{"formula": "bare NiSi(010), in the setting Pnma, whose b is the shortest axis", "case": "surface Ni atom (bonded to 5 Si, and to Al of the adsorbate; 0.1 Å below the adsorbate-free surface's top heavy atom) beside reacted AlMe3 (split into C2H6Al (on Ni and Si) and CH3 (on Si)), coverage 0.89 per nm²", "xc": "PBEsol ΔSCF on r2SCAN+rVV10 geometries", "remark": "its lab check passed, but had no case like this; the thin slab distorts; the surface is metastable, as it has a lower form; its calibration, in a metal, may not carry over; other products may be lower", "binding energy E_b of the nickel 2p3/2 level with respect to the Fermi energy after calibration to one experimental line [eV]": 853.10}